1. Ti(NH)Cl4* fragmentation step giving TiCl4* + NH* on a TiN(100) slab with an N/Ti mixed termination: r²SCAN+rVV10//rev-vdW-DF2 (remark: this method puts whole depositions too far uphill) reaction energy (each species adsorbed separately) 0.31 eV
2. cyclo[C(CH2CH3)(SiI3)CHCHCHCH]* → cyclo[C(CH2CH3)(SiI2)CHCHCHCH]* + I* on δ-Ni2Si(100) with Ni termination, lattice axes ordered b < a < c: r²SCAN+rVV10//rev-vdW-DF2 (remark: not checked against measurements) reaction energy (each species adsorbed separately) -2.81 eV
3. decomposition step of surface-bound cyclic C(CH2)CCHCHCH to cyclic C(CH)CCHCHCH plus adsorbed H on Pt(111): optB88-vdW//rev-vdW-DF2 (remark: not checked against measurements) reaction energy (each species adsorbed separately) 0.33 eV
4. β-Si3N4 (0001) slab with 6.0 surface NH2 and 6.0 surface NH per square nanometer, etch step (*N)2(*NH)SiF + COF2(g) → (*N)2SiF2 + *NH(COF) (COF2 breaking the Si-N back bond (to *NH)), cell area 1.50 nm²: rev-vdW-DF2//r²SCAN+rVV10 (remark: not checked against measurements; other bonds change too) reaction energy (from the separated reactants to the product, at the best site found) 0.77 eV
5. the reaction MoO(NH3)(OH)* → MoO(NH2)(OH)* + H* on Mo/N-terminated β-Mo2N(001): rev-vdW-DF2 (remark: this method puts whole depositions too far uphill) reaction energy (each species adsorbed separately) -0.36 eV
6. reaction Co(Me-amd)2* → Co(Me-amd)* + Me-amd* on Al/Co-terminated CoAl(110), Me-amd: N,N'-dimethylacetamidinate: optB88-vdW//rev-vdW-DF2 (remark: this method puts whole depositions too far uphill) reaction energy (each species adsorbed separately) -0.13 eV
7. non-crystalline SiO2 with 4.1 surface OH groups per square nanometer, reaction O-H* + Hf(NMe2)4 → O-Hf(NMe2)3* + HNMe2 (Hf(NMe2)4 = tetrakis(dimethylamido)hafnium) at a full inhibitor layer of tris(dimethylamino)(methyl)silane (bound by SiMe(NMe2)3 + H* → SiC5H15N2* + C2H7N; 1.4 per nm²), less one molecule per cell,, supercell area of 1.45 nm²: optB88-vdW//r²SCAN+rVV10 (remark: not checked against measurements; one patch of a glass that a learned potential made; other bonds change too; the slab has a lower form) reaction energy (from the separated reactants to the adsorbed products) -3.22 eV, reaction energy (from the separated reactants to the separated products) -2.41 eV
8. non-crystalline HfO2 with 6.7 surface OH groups per square nanometer, reaction O-H* + SiMe2(tBu)(NMe2) → O-SiMe2(tBu)* + HNMe2 (SiMe2(tBu)(NMe2) = (tert-butyl)(dimethylamino)dimethylsilane), supercell area of 1.19 nm²: HSE06-D3(BJ)//r²SCAN+rVV10 (remark: not checked against measurements; one patch of a glass that a learned potential made) reaction energy (from the separated reactants to the adsorbed products) -1.53 eV, reaction energy (from the separated reactants to the separated products) -1.13 eV, desorption energy of the gaseous product 0.40 eV
9. surface reaction MoO2F_ads → MoOF_ads + O_ads on single-crystal Mo(111): RPBE//rev-vdW-DF2 (remark: this method puts whole depositions too far uphill) reaction energy (each species adsorbed separately) 0.53 eV
10. the reaction Ru(PF3)4* → Ru(PF3)3* + PF3* on Al-terminated RuAl(100): RPBE//rev-vdW-DF2 (remark: this method puts whole depositions too far uphill; an adsorbate has partly split) reaction energy (each species adsorbed separately) -2.15 eV
11. HfSiO4 in the amorphous state, reaction Hf-O + H2O → Hf-OH + H-O of one molecule with one Hf-O bond, single site chosen for low TS energy, bond length: 2.01 Å, attacked Hf coordination: 6 O, leaving O coordination: 1 Si + 1 Hf, bond angle at that O: 103°: r²SCAN on r²SCAN+rVV10 geometries (remark: the same calculation in r2SCAN+rVV10 missed its lab check on reaction energies; a learned potential made the glass; other bonds change too; the search is unsure in glasses with a metal; the attacked bond doesn't fully break) reaction energy (from the free gas and the empty glass, negative if favourable) -1.25 eV
12. *C2H5 + *O → *C2H4 + *OH on Rh(111): r²SCAN+rVV10//rev-vdW-DF2 (remark: not checked against measurements; the slab's lower magnetic state isn't used) reaction energy (each species adsorbed separately) -0.17 eV
13. the reaction CHCC* → CH* + C2* on Si-terminated C49-TiSi2(021) (axes a < c < b): optB88-vdW//rev-vdW-DF2 (remark: not checked against measurements) reaction energy (each species adsorbed separately) 0.21 eV
14. the reaction SiN* → N* + Si* on Si-terminated tetragonal WSi2(112): optB88-vdW//rev-vdW-DF2 (remark: not checked against measurements; the surface itself rearranges) reaction energy (each species adsorbed separately) 0.09 eV
15. amorphous Si2N2O surface model with NH2, OH and NH groups at respective areal densities of 1.7, 3.4 and 3.4 nm⁻², reaction N-H* + HfCl4 → N-HfCl3* + HCl, supercell area of 1.18 nm²: rev-vdW-DF2//r²SCAN+rVV10 (remark: not checked against measurements; its edge-sharing tetrahedra may be unusually reactive; one patch of a glass that a learned potential made; the slab has a lower form) reaction energy (from the separated reactants to the adsorbed products) -0.41 eV, reaction energy (from the separated reactants to the separated products) -0.01 eV, desorption energy of the gaseous product 0.40 eV
16. reaction of adsorbed AlF with adsorbed H to give adsorbed Al and adsorbed HF on the Al/Rh-terminated (110) surface of RhAl: rev-vdW-DF2 (remark: this method puts whole depositions too far uphill) reaction energy (each species adsorbed separately) 2.49 eV